Simulation summary

r²SCAN+rVV10 predicts that V3WSe8 (space group No. 8) has a rms displacement along one axis at 0 K (V) of 0.041 Å, a rms displacement along one axis at 0 K (W) of 0.030 Å and a rms displacement along one axis at 0 K (Se) of 0.039 Å. r2SCAN meta-GGA predicts that SrBi2O4 (space group No. 80) has a rms displacement along one axis at 0 K (Sr) of 0.045 Å, a rms displacement along one axis at 0 K (Bi) of 0.034 Å and a rms displacement along one axis at 0 K (O) of 0.067 Å. r2SCAN meta-GGA gives LaAuOTe (space group No. 67) a rms displacement along one axis at 0 K (La) of 0.034 Å, a rms displacement along one axis at 0 K (Au) of 0.043 Å, a rms displacement along one axis at 0 K (O) of 0.059 Å and a rms displacement along one axis at 0 K (Te) of 0.039 Å. r²SCAN+U predicts that WP3O9 (space group No. 9) has a rms displacement along one axis at 0 K (W) of 0.030 Å, a rms displacement along one axis at 0 K (P) of 0.041 Å and a rms displacement along one axis at 0 K (O) of 0.063 Å. r2SCAN meta-GGA gives BaB2S3O13 (space group Pnma) a rms displacement along one axis at 0 K (Ba) of 0.038 Å, a rms displacement along one axis at 0 K (B) of 0.054 Å, a rms displacement along one axis at 0 K (S) of 0.042 Å and a rms displacement along one axis at 0 K (O) of 0.062 Å. r2SCAN meta-GGA gives SrSi7P10 (space group No. 1) a rms displacement along one axis at 0 K (Sr) of 0.059 Å, a rms displacement along one axis at 0 K (Si) of 0.049 Å and a rms displacement along one axis at 0 K (P) of 0.050 Å. r2SCAN meta-GGA gives Pd3S2 (space group R32) a rms displacement along one axis at 0 K (Pd) of 0.039 Å and a rms displacement along one axis at 0 K (S) of 0.049 Å. r2SCAN meta-GGA gives CaBi2HfO6 (space group No. 146) a rms displacement along one axis at 0 K (Ca) of 0.045 Å, a rms displacement along one axis at 0 K (Bi) of 0.033 Å, a rms displacement along one axis at 0 K (Hf) of 0.030 Å and a rms displacement along one axis at 0 K (O) of 0.060 Å. r2SCAN meta-GGA predicts that Ga5P3Te2S (space group No. 25) has a rms displacement along one axis at 0 K (Ga) of 0.043 Å, a rms displacement along one axis at 0 K (P) of 0.047 Å, a rms displacement along one axis at 0 K (Te) of 0.039 Å and a rms displacement along one axis at 0 K (S) of 0.058 Å. r²SCAN+rVV10 predicts that Mn(SeO4)2 (space group No. 12) has a rms displacement along one axis at 0 K (Mn) of 0.044 Å, a rms displacement along one axis at 0 K (Se) of 0.041 Å and a rms displacement along one axis at 0 K (O) of 0.066 Å. r²SCAN+rVV10 predicts that YAlSe3 (space group No. 36) has a rms displacement along one axis at 0 K (Y) of 0.043 Å, a rms displacement along one axis at 0 K (Al) of 0.054 Å and a rms displacement along one axis at 0 K (Se) of 0.046 Å. r2SCAN meta-GGA predicts that CdZn2S3 (space group No. 9) has a rms displacement along one axis at 0 K (Cd) of 0.045 Å, a rms displacement along one axis at 0 K (Zn) of 0.048 Å and a rms displacement along one axis at 0 K (S) of 0.050 Å. r2SCAN meta-GGA predicts that YWN3 (space group No. 6) has a rms displacement along one axis at 0 K (Y) of 0.034 Å, a rms displacement along one axis at 0 K (W) of 0.027 Å and a rms displacement along one axis at 0 K (N) of 0.054 Å. r²SCAN+rVV10 predicts that Ba2ScGaSe5 (space group No. 36) has a rms displacement along one axis at 0 K (Ba) of 0.040 Å, a rms displacement along one axis at 0 K (Sc) of 0.049 Å, a rms displacement along one axis at 0 K (Ga) of 0.045 Å and a rms displacement along one axis at 0 K (Se) of 0.044 Å. r2SCAN meta-GGA predicts that Mg2ZnRuO6 (space group No. 146) has a rms displacement along one axis at 0 K (Mg) of 0.051 Å, a rms displacement along one axis at 0 K (Zn) of 0.044 Å, a rms displacement along one axis at 0 K (Ru) of 0.031 Å and a rms displacement along one axis at 0 K (O) of 0.055 Å. r2SCAN meta-GGA gives SrAg(SO4)2 (space group No. 2) a rms displacement along one axis at 0 K (Ag) of 0.040 Å, a rms displacement along one axis at 0 K (Sr) of 0.047 Å, a rms displacement along one axis at 0 K (S) of 0.044 Å and a rms displacement along one axis at 0 K (O) of 0.064 Å.